Task: estimate the r²SCANh result for orthopyroxene MnGeO3.
Answer: E_form -1.95 eV per atom

Task: estimate the HSE06 hybrid DFT result for K2Mo2O7 [P-1].
Answer: E_form -2.07 eV per atom